DFT results

We ran DFT-r2SCAN on PtCoAl4 (space group P4/mmm) and found that its atomic volume is 16.0 Å³/atom.